DFT results

According to CCSD(T)//ωB97X-D3(BJ), the gas-phase dissociative ionization e⁻ + InH2(OMe) → InH(OMe) + H⁺ + 2 e⁻ (remark: not checked against measurements) has a 0 K thermochemical limit for the reaction of 16.56 eV.
At the r²SCAN-D4//ωB97X-D3(BJ) level, the loss of O⁻ from MoOCl(OH) on gas-phase electron attachment to leave neutral MoCl(OH) (remark: not checked against measurements) shows a 0 K thermochemical limit for the reaction of 5.32 eV.
At the r²SCAN-D4//ωB97X-D3(BJ) level, the loss of I⁻ from CHFBrI on gas-phase electron attachment to leave neutral CHFBr (remark: not checked against measurements) shows a 0 K thermochemical limit for the reaction of -1.04 eV.
According to B2GP-PLYP-D3(BJ)//ωB97X-D3(BJ), the gas-phase dissociative electron attachment e⁻ + SnMeBr → SnBr + CH3⁻ (remark: not checked against measurements) has a 0 K thermochemical limit for the reaction of 2.34 eV.
According to PBE0-D3(BJ)//ωB97X-D3(BJ), the SnCl3⁺ + I + 2e⁻ channel in electron ionization of gaseous SnCl3I (remark: not checked against measurements) has a 0 K thermochemical limit for the reaction of 11.10 eV.
At the PBE0-D3(BJ)//ωB97X-D3(BJ) level, electron-impact ion-pair formation from gas-phase CCl2I giving CCl2⁺ and I⁻ (remark: not checked against measurements) shows a 0 K thermochemical limit for the reaction of 7.87 eV.
According to r²SCAN-D4//ωB97X-D3(BJ), the gas-phase dissociative electron attachment e⁻ + Se(OH)(OiPr) → Se(OH)⁻ + OiPr (remark: not checked against measurements) has a 0 K thermochemical limit for the reaction of 0.68 eV.
At the CCSD(T)//ωB97X-D3(BJ) level, the gas-phase dissociative ionization e⁻ + GeF3I → GeF3 + I⁺ + 2 e⁻ (remark: not checked against measurements) shows a 0 K thermochemical limit for the reaction of 13.04 eV.
According to r²SCAN-D4//ωB97X-D3(BJ), the gas-phase dissociative ionization e⁻ + TaCl4(O2CH) → TaCl3(O2CH)⁺ + Cl + 2 e⁻ (remark: not checked against measurements) has a 0 K thermochemical limit for the reaction of 10.90 eV.
At the PBE0-D3(BJ)//ωB97X-D3(BJ) level, the gas-phase dissociative electron attachment e⁻ + WF2 → WF⁻ + F (remark: not checked against measurements; a ground state's spin is unsure) shows a 0 K thermochemical limit for the reaction of 4.98 eV.
At the B2GP-PLYP-D3(BJ)//ωB97X-D3(BJ) level, the process BCl(g) + e⁻ → B⁺(g) + Cl(g) + 2e⁻ (remark: not checked against measurements) shows a 0 K thermochemical limit for the reaction of 13.59 eV.
At the PBE0-D3(BJ)//ωB97X-D3(BJ) level, the gas-phase dissociative electron attachment e⁻ + SnMe3(CF3) → SnMe3⁻ + CF3 (remark: not checked against measurements) shows a 0 K thermochemical limit for the reaction of 1.41 eV.
According to r²SCAN-D4//ωB97X-D3(BJ), the gas-phase ion-pair formation e⁻ + C6H5Cl → C6H4Cl⁺ (SMILES Clc1[c]cccc1) + H⁻ + e⁻ (parent molecule: chlorobenzene) (remark: not checked against measurements) has a 0 K thermochemical limit for the reaction of 12.66 eV.
At the PBE0-D3(BJ)//ωB97X-D3(BJ) level, electron-impact ion-pair formation from gas-phase SiI2 giving SiI⁺ and I⁻ (remark: not checked against measurements) shows a 0 K thermochemical limit for the reaction of 7.24 eV.
At the PBE0-D3(BJ)//ωB97X-D3(BJ) level, the gas-phase dissociative ionization e⁻ + SiCpF2 → SiF2⁺ + Cp + 2 e⁻ (remark: not checked against measurements) shows a 0 K thermochemical limit for the reaction of 11.78 eV.
According to B2GP-PLYP-D3(BJ)//ωB97X-D3(BJ), the gas-phase electron-impact dissociative ionization Si(O)H2 + e⁻ → O⁺ + SiH2 + 2e⁻ (remark: not checked against measurements) has a 0 K thermochemical limit for the reaction of 19.95 eV.
According to r²SCAN-D4//ωB97X-D3(BJ), the gas-phase dissociative electron attachment e⁻ + RuCpH → RuH⁻ + Cp (remark: not checked against measurements) has a 0 K thermochemical limit for the reaction of 2.95 eV.
At the ωB97M-V//ωB97X-D3(BJ) level, the gas-phase dissociative ionization e⁻ + MoCp(CO)2 → Mo(CO)2 + Cp⁺ + 2 e⁻ (remark: not checked against measurements; a ground state's spin is unsure) shows a 0 K thermochemical limit for the reaction of 12.80 eV.
At the CCSD(T)//ωB97X-D3(BJ) level, the gas-phase dissociative ionization e⁻ + SeO(OH) → Se(OH) + O⁺ + 2 e⁻ (remark: not checked against measurements) shows a 0 K thermochemical limit for the reaction of 17.61 eV.
At the PBE0-D3(BJ)//ωB97X-D3(BJ) level, the gas-phase dissociative electron attachment e⁻ + GaMe2Et → GaMe2 + C2H5⁻ (remark: not checked against measurements) shows a 0 K thermochemical limit for the reaction of 3.27 eV.
According to r²SCAN-D4//ωB97X-D3(BJ), the CHF2CF2OCH2⁺ + CF3⁻ channel in the electron-impact ion-pair dissociation of gas-phase CF3CH2OCF2CHF2 (parent molecule: 1,1,2,2-tetrafluoroethyl 2,2,2-trifluoroethyl ether) (remark: not checked against measurements) has a 0 K thermochemical limit for the reaction of 10.18 eV.
According to PBE0-D3(BJ)//ωB97X-D3(BJ), the gas-phase electron-impact dissociative ionization SiHBrI + e⁻ → I⁺ + SiHBr + 2e⁻ (remark: not checked against measurements) has a 0 K thermochemical limit for the reaction of 12.50 eV.
At the PBE0-D3(BJ)//ωB97X-D3(BJ) level, the gas-phase dissociative electron attachment e⁻ + AuMe(C2H4) → Au(C2H4) + CH3⁻ (remark: not checked against measurements) shows a 0 K thermochemical limit for the reaction of 3.34 eV.
At the B2GP-PLYP-D3(BJ)//ωB97X-D3(BJ) level, C2H⁻ formation by electron attachment to gas-phase C2HF with loss of a neutral fluorine atom (parent molecule: fluoroacetylene) (remark: not checked against measurements) shows a 0 K thermochemical limit for the reaction of 2.58 eV.